Simulation summary

monoclinic Ga2EuBr8 (#12) was studied in r2SCAN+rVV10, where its magnitude of the Ga quadrupole coupling constant equals 15.2 MHz and its highest pure quadrupole resonance frequency of gallium equals 7.66 MHz.

Within DFT (r2SCAN), triclinic Al11Re4 (#2) is found to have a g(EF) of 0.28 per eV per atom.